Computed values

When the conversion of an adsorbed C6 ring into an adsorbed C6 chain on Ir(211) (chain-C6: a chain of bare carbon atoms, ring-C6: a ring of bare carbon atoms) is calculated with RPBE//rev-vdW-DF2, the reaction barrier measured from the adsorbed reactant is 0.76 eV.
We ran RPBE//rev-vdW-DF2 on Al(CH3)3Cl(a) → Al(CH3)2Cl(a) + CH3(a) on the rhodium (111) surface (remark: a pose with a barely broken bond is lower; an earlier saddle may be higher) and found that its reaction barrier measured from the adsorbed reactant is 0.12 eV.
We ran r²SCAN+rVV10//rev-vdW-DF2 on SiCl2I2(ads) → SiCl2I(ads) + I(ads) on hexagonal MoSi2(10-11) (Si termination) (remark: the same calculation in rev-vdW-DF2 missed its lab check; the surface itself rearranges) and found that its reaction barrier measured from the adsorbed reactant is 0.49 eV and its transition-state energy relative to the gas-phase reactant is -0.16 eV.
We ran rev-vdW-DF2 on the elementary step BCl3* + * → BCl2* + Cl* on Mo(110) (remark: this method missed its lab check) and found that its reaction barrier measured from the adsorbed reactant is 0.08 eV and its transition-state energy relative to the gas-phase reactant is -2.07 eV.
We ran RPBE//rev-vdW-DF2 on CH3CH(a) → CH3(a) + CH(a) on the ruthenium (10-11) surface and found that its reaction barrier measured from the adsorbed reactant is 1.00 eV.
We ran rev-vdW-DF2 on loss of one F atom from adsorbed SiH2F to the surface, forming SiH2* and F*, on Si-terminated NbSi2(10-12) (remark: this method missed its lab check; the surface itself rearranges) and found that its reaction barrier measured from the adsorbed reactant is 0.29 eV.
When the reaction CH2CNH* → CH2CN* + H* on Al-terminated RuAl(100) is calculated with r²SCAN+rVV10//rev-vdW-DF2 (remark: the same calculation in rev-vdW-DF2 missed its lab check), the reaction barrier measured from the adsorbed reactant is 1.78 eV and the transition-state energy relative to the gas-phase reactant is -0.65 eV.
We ran RPBE//rev-vdW-DF2 on the reaction Al(N(CH3)2)2(Me-amd)* → Al(N(CH3)2)(Me-amd)* + N(CH3)2* on Al-terminated θ-CuAl2(001) (Me-amd: N,N'-dimethylacetamidinate) and found that its reaction barrier measured from the adsorbed reactant is 0.62 eV and its transition-state energy relative to the gas-phase reactant is 0.55 eV.
When the formation of Al(N(CH3)2)(Cp)* and N(CH3)2* from Al(N(CH3)2)2(Cp)* on NiAl(110) terminated by both Al and Ni atoms is calculated with rev-vdW-DF2 (remark: this method missed its lab check), the reaction barrier measured from the adsorbed reactant is 0.68 eV and the transition-state energy relative to the gas-phase reactant is -1.82 eV.
We ran RPBE//rev-vdW-DF2 on SiH2OC(CH3)(CHC(CH3)(O))(ads) → SiHOC(CH3)(CHC(CH3)(O))(ads) + H(ads) on NiSi(111) (Ni/Si-terminated) (remark: the barrier may be too low, as DFT didn't follow the whole path) and found that its reaction barrier measured from the adsorbed reactant is 0.38 eV.
We ran optB88-vdW//rev-vdW-DF2 on the dissociation step SiI(a) → I(a) + Si(a) on a C54-type TiSi2(111) slab terminated by Si (remark: the same calculation in rev-vdW-DF2 missed its lab check; the saddle is mainly another motion than the bond's breaking) and found that its reaction barrier measured from the adsorbed reactant is 0.37 eV.
We ran rev-vdW-DF2 on the elementary step CH3CHCH2* → CH3CCH2* + H* on the N-terminated (10-11) surface of ε-phase TaN (remark: this method missed its lab check) and found that its reaction barrier measured from the adsorbed reactant is 0.82 eV and its transition-state energy relative to the gas-phase reactant is -1.26 eV.